At the HISS level, magnesium aluminate spinel ([110] axis strained uniaxially by +1%) shows a theoretical smallest direct gap of 8.285 eV.
According to r²SCAN, PdNiGe (P4/nmm, #129) (+1.5% biaxial strain parallel to (110)) has an ε_zz (z normal to the (110) plane) of -1.229 %.
At the PET-OMAD-S (machine-learned potential) level, NbPtGa (F-43m, #216) shows a formation enthalpy of -0.57 eV atom⁻¹.
According to HSE, Ac2Lu2Te5S (Cm, #8) (-1.6% biaxial strain parallel to (010)) has a theoretical band gap of 0.65 eV.
According to GGA-PBEsol, CaMg2NBi (P4/mmm) has a VRH shear modulus G of 53.58 GPa, an isotropic Young's modulus in the Voigt–Reuss–Hill (VRH) scheme of 127.9 GPa, a C11 of 125.1 GPa, a C12 of 61.17 GPa, a C13 of 28.56 GPa and a C33 of 140.8 GPa.
At the GGA-PBEsol level, RbRhTe2 (R-3m, #166) shows a theoretical smallest direct gap of 0.585 eV.
According to r2SCAN+SOC, stannite Ag2ZnGeS4 has a theoretical band gap of 0.99 eV. In experiments on Ag2ZnGeS4 (I-42m), the band gap is 2.5 eV (tetragonal).
According to GGA-PBEsol, Ca4Mg2SbAsBi2 (Cm, #8) (remark: doubtful: the gap is so narrow that the bands may be inverted) has a conduction-band effective mass of 0.29 mₑ.